1. Ir3TeSe5 [Cm]: r2SCAN density 9.914 g/cm³, mean distance to the nearest neighbour 2.499 Å, lattice constant a 18.84 Å, lattice constant b 3.809 Å, lattice constant c 5.132 Å, β of the conventional cell 91.39 °
2. Cu3NiAl4 [Im-3m]: PBE density 5.723 g/cm³, mean distance to the nearest neighbour 2.563 Å, lattice constant a 5.919 Å, mean distance from Ni to its 8 nearest neighbours 2.563 Å, mean distance from Cu to its 8 nearest neighbours 2.563 Å
3. ordered Hf0.5Ti0.5B2 [Immm]: PBE density 8.010 g/cm³, mean distance to the nearest neighbour 2.004 Å, lattice constant a 3.093 Å, lattice constant b 5.352 Å, lattice constant c 6.753 Å, mean distance from Ti to its 12 nearest neighbours 2.454 Å
4. B2 Mo0.5W0.5 [Pm-3m]: PBEsol density 14.97 g/cm³, mean distance to the nearest neighbour 2.722 Å, mean distance from Mo to its 8 nearest neighbours 2.722 Å, mean distance from W to its 8 nearest neighbours 2.722 Å